Computed values

Task: estimate the r2SCAN result for ZrLaGe3 (P63/mmc).
Answer: Zr quadrupolar coupling magnitude 17.0 MHz, position of the highest-frequency peak in the zirconium NQR spectrum 5.11 MHz, germanium electric field gradient (Vzz) -3.67 ×10²¹ V/m², quadrupole asymmetry parameter for germanium 0.35, Ge quadrupolar coupling magnitude 17.4 MHz and position of the highest-frequency peak in the germanium NQR spectrum 2.87 MHz

Task: estimate the r2SCAN+U result for V3O5F (P-1).
Answer: atomic volume 10.2 Å3/atom

Task: estimate the r2SCAN result for Fe22TiB6 (Fm-3m).
Answer: titanium electric field gradient (Vzz) 0.00 ×10²¹ V/m², boron electric field gradient (Vzz) 0.37 ×10²¹ V/m², quadrupole asymmetry parameter for boron 0.00, B quadrupolar coupling magnitude 0.363 MHz and position of the highest-frequency peak in the boron NQR spectrum 0.182 MHz

Task: estimate the r2SCAN+rVV10 result for Dy2HoIn3Te6 (C2/m).
Answer: formation energy -1.13 eV atom⁻¹

Q: What does r2SCAN+rVV10 give for TlSb(CO3)2 (C2/c)?
A: The distance to the convex hull is 37 meV atom⁻¹, the cohesive energy of the solid is 5.09 eV atom⁻¹, the crystal density is 5.14 g cm⁻³ and the ΔHf (incl. SOC) is -1.303 eV atom⁻¹.

Task: estimate the r2SCAN result for PaLiNS (R-3m).
Answer: lithium electric field gradient (Vzz) 0.021 ×10²¹ V/m², quadrupole asymmetry parameter for lithium 0.00, Li quadrupolar coupling magnitude 0.021 MHz, position of the highest-frequency peak in the lithium NQR spectrum 0.010 MHz, nitrogen electric field gradient (Vzz) -0.057 ×10²¹ V/m² and quadrupole asymmetry parameter for nitrogen 0.00

Q: What does r2SCAN give for La2PtAu (P21/m)?
A: The ⟨q_Bader⟩(La) is 1.50 e, the ⟨q_Bader⟩(Pt) is -1.65 e and the ⟨q_Bader⟩(Au) is -1.35 e.

Q: What does r2SCAN give for Zn4Au3PdSr2 (P-4m2)?
A: The first-neighbor distance r(Au–Zn) is 2.56 Å, the first-neighbor distance r(Pd–Zn) is 2.57 Å and the first-neighbor distance r(Sr–Pd) is 3.36 Å.